First-principles data

[PET-OMat-S (machine-learned potential)] Ta2PdS6 (C2/m), Sb_S center (site 1 of 3), site fraction 1/18 (remark: doubtful: it includes the strain energy of another functional's geometry): energy of substitution = 2.09 eV
[PET-OMat-S (machine-learned potential)] InGaZnO4 (R3m), In_Ga (q = 0) center, 28-atom host supercell, chemical potentials taken from the elemental phases: formation enthalpy = 1.21 eV